First-principles data

Q: What does rev-vdW-DF2 give for TaF on the Al-terminated (110) surface of Al3Ta precovered with 9.3 C/nm² (lateral cell area: 1.4 nm²) (remark: the surface itself rearranges; the layer rearranges into a lower form than its reference; an adsorbed state may be short-lived; the layer has a lower arrangement that the search missed; the search may have missed a lower arrangement of the layer; may include a further rebuilding of the surface)?
A: The ΔΦ (after minus before adsorption) is 0.44 eV and the highest-frequency harmonic mode of the adsorbate is 608 cm-1.